Electrons in Mo3Al8 (C2/m) was studied in r2SCAN + spin-orbit coupling (remark: The undoped crystal's own electrons and holes change the coefficient by 10 μV/K or more up to 10²⁰ per cm³ at 300 K, up to 10²⁰ at 600 K and up to 10²⁰ at 900 K, and the second set's often at heavier doping and lower temperature too. Those values hang on the overlap, and on giving electrons and holes the same relaxation time. HSE06 gives these bands a gap of 0.18 eV), where its thermoelectric power at 300 K and a carrier density of 1e+18 cm⁻³ equals -24 μV/K, its thermoelectric power at 300 K and a carrier density of 1e+19 cm⁻³ equals -29 μV/K, its thermoelectric power at 300 K and a carrier density of 1e+20 cm⁻³ equals -58 μV/K and its thermoelectric power at 300 K and a carrier density of 1e+21 cm⁻³ equals -21 μV/K.
Within r2SCAN + spin-orbit coupling, conduction-band electrons in Sb2Se3 (antimony triselenide) (No. 43) (remark: The undoped crystal's own electrons and holes change the coefficient by 10 μV/K or more up to 10¹⁹ per cm³ at 600 K and up to 10²⁰ at 900 K, and the second set's often at heavier doping and lower temperature too. Those values hang on the gap, and on giving electrons and holes the same relaxation time. r2SCAN usually makes a gap too narrow. HSE06 gives these bands a gap of 0.39 eV) is found to have a thermoelectric power at 300 K and a carrier density of 1e+18 cm⁻³ of -289 μV/K, a thermoelectric power at 300 K and a carrier density of 1e+19 cm⁻³ of -139 μV/K, a thermoelectric power at 300 K and a carrier density of 1e+20 cm⁻³ of -83 μV/K and a thermoelectric power at 300 K and a carrier density of 1e+21 cm⁻³ of -35 μV/K.